Calculated properties

a single Nb adatom on hydroxylated α-Al2O3(0001), with 15.3 bridging OH per nm² (unreacted with the surface) was studied in rev-vdW-DF2 (remark: the same calculation in r2SCAN+rVV10 missed its lab check; rests on an intact structure that is metastable against reacting with the surface; the program warned about an electronic state), where its binding energy against the free atom (positive if bound) equals 1.48 eV.
A C atom (in C9H17N2Zr; bonded to 3 H and N; one of 4 alike) of the adsorbed product of the step ZrCp(NMe2)3 → Zr(C5H5)(NMe2)2* + NMe2* on bare Ge(100) slab with p(2×2) dimer buckling (coverage 0.78 × 10¹⁴ cm⁻²) was studied in r²SCAN ΔSCF on r²SCAN+rVV10 geometries (remark: its lab check passed, but had no case like this; the product may have lower forms), where its core-level C 1s binding energy (from the vacuum level of the adsorbate-free surface, calibrated to one measured line) equals 290.62 eV.
Within LAK on r²SCAN geometries, an O atom (bonded to 2 In and 1 Ga; 3.80 Å from the defect) at an O vacancy holding one H (charge +1; as H on metal; the missing O was bonded to 2 In and 2 Ga; nearest metals Ga at 2.1 Å, In at 2.2 Å, Ga at 2.4 Å, In at 2.9 Å and In at 3.4 Å) in In-Ga-O in the amorphous phase (In:Ga at. ratio 1:1) (remark: such values missed their lab check; a learned potential made the glass; the structure isn't a minimum in HSE06) is found to have a quadrupole coupling C_Q of ¹⁷O of 5.16 MHz.
(CH3)3CNH2* → CH3C(CH2)(CH3)NH2* + H* on Ru(0001) precovered with 2.0 CH2CHCHCH2/nm² (A = 1.02 nm²) was studied in RPBE//rev-vdW-DF2, where its energy of the transition state less that on the clean surface, both relative to the gas equals 0.77 eV.
Within PBEsol ΔSCF on r²SCAN+rVV10 geometries, a C atom (bonded to 3 H and N; one of 4 alike) of intact adsorbed SiH2(NMe2)2 on clean Mo(110) (coverage 0.89 × 10¹⁴ cm⁻²) (remark: its lab check passed, but had no case like this) is found to have a core-level C 1s binding energy (from the Fermi level, calibrated to one measured line) of 285.73 eV.
Within rev-vdW-DF2//r²SCAN+rVV10, the ligand transfer O* + PCl3 → O-PCl2* + Cl*, which hands Cl to a top Ti atom (originally bonded to 5 O) on bare rutile TiO2(110) (1.15 nm² cell) (remark: not checked against measurements; a higher saddle may lie on the way; a lower path may exist; a spin crossing wasn't calculated; its electronic state is in doubt; other bonds change too; sensitive to the slab's thickness; the saddle covers only a later part of the step; the saddle covers only part of the step) is found to have a reverse barrier of 0.51 eV.
Al(N(CH3)2)3* + CuCl* → Al(N(CH3)2)3Cl* + Cu* on the Al/Cu-terminated (101) surface of θ-CuAl2 was studied in harmonic transition-state theory on rev-vdW-DF2 (remark: this method missed its lab check on barriers; the surface itself rearranges), where its log10 of the forward rate constant in s⁻¹ (200 °C, per site at unit coverages) equals -0.9, its log10 of the forward rate constant in s⁻¹ (300 °C, per site at unit coverages) equals 1.3, its log10 of the forward rate constant in s⁻¹ (400 °C, per site at unit coverages) equals 2.9 and its log10 of the backward rate constant in s⁻¹ (300 °C, per site at unit coverages) equals 2.4.
Within rev-vdW-DF2, I(ads) on NiSi(111) with Ni/Si termination and 13.0 O(ads) per nm² already present (A = 1.16 nm²) (remark: the surface itself rearranges; the layer rearranges into a lower form than its reference; may include a further rebuilding of the surface) is found to have a shortest bond from adsorbate I to surface Si of 2.61 Å and a shortest bond from adsorbate I to surface Ni of 2.68 Å.
The 13 non-hydroxyl O atoms (those within 4 Å of the defect) at interstitial H (charge -1; as a hydroxyl; nearest metals In at 2.5 Å, In at 2.5 Å, Zn at 2.5 Å, In at 2.6 Å and In at 2.7 Å) in amorphous multicomponent oxide with In, Ga and Zn cations in a mole ratio of 5:1:3 was studied in DFT (r2SCAN) (remark: not checked against measurements; a learned potential made the glass; it may ionize in a larger cell; metals trap two of the electrons, and in HSE06 such forms are almost never as stable as charge +1; includes a lasting rearrangement of the glass; without the cell's charged background, about 0.2 eV higher per unit of positive charge), where its mean initial-state O 1s binding-energy shift (relative to the same atoms without the defect) equals -0.06 eV.
An interstitial Rh atom (Rh_i) in 4H-silicon carbide (P63mc) (4H polytype, charge +2, spin 1/2, about Cs symmetry, nucleus: Si with 4 C at 1.85 to 1.94 Å, 2.65 Å from the atom with the most spin) was studied in hybrid DFT (HSE06), where its net spin on the atom (in its Voronoi cell) equals 0.006 electrons, its net s spin on the atom (in its PAW sphere) equals 0.002 electrons and its net p spin on the atom (in its PAW sphere) equals 0.003 electrons.
Within transition-state theory on HSE06-D3(BJ)//r²SCAN+rVV10 with a CCSD(T) cluster correction, the etch step (*N)2(*NH)SiH + HF(g) + NH3(g) → (*N)(*NH)SiHF + *NH + NH3(g) (HF breaking the Si-N back bond (to *N), with NH3 as the proton's relay) on β-Si3N4(0001) with 6.0 Si-H and 6.0 NH per nm² (1.50 nm² cell) (remark: r2SCAN+rVV10 missed its lab check on barriers) is found to have a log10 of the rate constant of crossing the barrier in s⁻¹ (from the adsorbed state, 25 °C) of -9.1, a log10 of the rate constant of crossing the barrier in s⁻¹ (from the adsorbed state, 250 °C) of -0.6 and a log10 of the rate constant of crossing the barrier in s⁻¹ (from the adsorbed state, 600 °C) of 3.9.
Within r²SCAN on HSE06 geometries, a Ge–H defect pair (Ge_Y–H_i) in cubic yttria (charge -1, spin 1/2, on the Y site with 6 O at a mean 2.28 Å, about C1 symmetry, nucleus: H with 1 O at 0.99 Å and 2 Y at 2.65 to 2.75 Å, part of the defect, 2.24 Å from the atom with the most spin) (remark: this charge is never the stable one) is found to have an isotropic ¹H hyperfine coupling a of -0.04 MHz, an axial ¹H hyperfine coupling b (A∥ = a + 2b) of 17.7 MHz and a net spin on the atom (in its Voronoi cell) of 0.144 electrons.
An interstitial Si atom (Si_i) in MgZn3Se4 (P-43m) (alloy with an ordered atomic arrangement) was studied in DFT (r2SCAN) (remark: the spin is unsure; a lower state may be missing), where its unpaired electrons (charge +2) equals 0.0, its unpaired electrons (charge +1) equals 1, its unpaired electrons (charge 0) equals 0.0, its unpaired electrons (charge -1) equals 1, its local moment on the Si atom (charge +1, in its PAW sphere) equals 0.18 μB and its local moment on the Si atom (charge -1, in its PAW sphere) equals 0.21 μB.
An O atom (neighbours Zn at 2.04 Å (which has 4 O), In at 2.14 Å (6 O), In at 2.17 Å (6 O), In at 2.21 Å (6 O)) in In-Zn-O in the amorphous phase (In:Zn at. ratio 2:1) (melt-quench model no. 8, without defects, 1 eV smearing, energy calibration from the experimental ZnO peak position) was studied in LAK with a full core hole on r²SCAN geometries (remark: such values missed their lab check; a learned potential made the glass), where its onset of the O K-edge absorption (where the cross-section reaches 0.25 Mb) equals 531.76 eV, its centroid of the O K-edge absorption (over 528 to 548 eV) equals 538.41 eV, its peak energy of the O K-edge absorption (1st of 3 peaks) equals 533.6 eV, its peak energy of the O K-edge absorption (2nd of 3 peaks) equals 535.9 eV and its peak energy of the O K-edge absorption (3rd of 3 peaks) equals 537.9 eV.
Within HSE06 + transition-state theory with r²SCAN prefactors, hydrogen interstitial (H_i) in amorphous In-Ge oxide with In:Ge = 5:1 (S3 (155-atom structural model)) (remark: a learned potential made the glass; the activation energy is too high, to judge by measurements on In-Ga-Zn oxides) is found to have a log10 of the defect's diffusivity in cm²/s (charge +1, at 100 °C) of -17.4, a log10 of the defect's diffusivity in cm²/s (charge +1, at 200 °C) of -13.9, a log10 of the defect's diffusivity in cm²/s (charge +1, at 300 °C) of -11.7 and a log10 of the defect's diffusivity in cm²/s (charge +1, at 400 °C) of -10.1.
The band of the Ga-O stretch of O bonded to Ga and Mo (mixed with the Mo-O stretch of O bonded to Ga and Mo; the higher in wavenumber of 2 such; one mode per cell) at the reacting site after the step O-H* + O-MoO2Cl* → (O)2MoO2* + HCl (earlier: MoO2Cl2 binds at O-H and loses Cl as HCl) on amorphous InGaZnO4 with 6.9 OH per nm² (1.2 nm² cell) was studied in DFT-PBEsol (remark: such values missed their lab check in r2SCAN+rVV10; one small patch, and a learned potential made the glass; the product may have lower forms), where its harmonic wavenumber equals 510 cm-1.
Within RPBE, a periodically ordered alloy containing 1 Cr_W per 16 W lattice sites in tungsten (W) (Im-3m) (charge-neutral W15Cr cell with Pm-3m symmetry) is found to have a mean lattice constant a (of the host's cell) of 3.180 Å.
Si–O bond cleavage in Si(OH)3-OAl(OH)2(H2O) (aluminum silicate cluster model) by HF with H3O⁺ in aqueous solution (3 extra explicit H2O, [preassociated etchant] = 1 M, associative mechanism) was studied in PBE0-D3(BJ)/SMD//B3LYP-D4 (remark: this method missed its lab check; includes the metal's uptake of water; the metal may hold too few waters; forms with a further bridge, which can be much lower, were left out), where its Gibbs energy of the product complex relative to the separated reactants (25 °C) equals -40.4 kJ/mol.
Within DFT (LDA), Hf0.5Zr0.5O2:Tm (Pca2₁, 6.25% cation-site substitution, 1.56% of O sites vacant for charge balance) (zero stress, single Hf15Zr15Tm2O63 SQS, single domain, axis 1 ∥ long axis, axis 3 ∥ P (fluorite reference)) (remark: not checked against measurements) is found to have an elastic constant C11 of 397 GPa, an elastic constant C22 of 392 GPa, an elastic constant C33 of 382 GPa, an elastic constant C23 of 135 GPa, an elastic constant C13 of 134 GPa and an elastic constant C12 of 167 GPa.
Within hybrid DFT (HSE06), interstitial Zn near the a-SiO2/a-InGaZnO4 interface in structure model 2 (on the a-SiO2 side, 0.7 Å from interface 1, bonds to O: 4 at charge +2, 4 at charge 0) (remark: one site in one model; shallow levels aren't counted; includes a wider rearrangement of the stack) is found to have a stable charge across the gap of amorphous InGaZnO4 of 2 e.
Within LC-ωPBE-D3(BJ)/SMD//B3LYP-D4, the aqueous cleavage of the Zn-Se bond of Zn(OH)(H2O)2-SeH (a cluster model of ZnSe) by H3PO4 (3 further explicit waters, etchant at 1 mol/L, a path on which the metal first binds the new group) (remark: this method missed its lab check; the metal has fewer neighbors than in many solids, so may react far more easily than its film; the metal may hold too few waters; ωB97M-V's barriers on metals are below measured ones) is found to have a Gibbs energy barrier at 25 °C (largest rise from the reactants or any minimum reached first) of 55.0 kJ/mol and a log10 of the Eyring rate per bond in s⁻¹ (25 °C, 1 mol/L of etchant) of 3.2.
Within r²SCAN+rVV10//rev-vdW-DF2, the dissociation of adsorbed SiBrN(CH3)2 into adsorbed SiN(CH3)2 and Br on Mo/Si-terminated tetragonal MoSi2(110) (remark: the same calculation in rev-vdW-DF2 missed its lab check; the saddle has no imaginary mode on a rigid slab) is found to have an activation barrier from the adsorbed reactant of 0.57 eV.
Within DFT (r2SCAN), a Sc–N defect pair (Sc_Ga–N_i) in hexagonal gallium nitride (charge +2, Cs symmetry, local vibrational mode: the 3rd highest of 3, in a phonon gap) (remark: its lab check passed, but had no case like this) is found to have an isotope shift of the harmonic wavenumber (¹⁵N in place of ¹⁴N at the defect's N) of -4.9 cm-1 and an isotope shift of the harmonic wavenumber (¹⁵N in place of ¹⁴N at an N 1.18 Å from the defect's N) of -5.3 cm-1.
an isolated Co adatom on 2 ML of pseudomorphic Ir on Rh(111) was studied in DFT-PBEsol (remark: the same calculation in r2SCAN+rVV10 missed its lab check on metal adatoms; the added element's arrangement is assumed), where its adsorption energy from the free atom (negative if bound) equals -4.685 eV.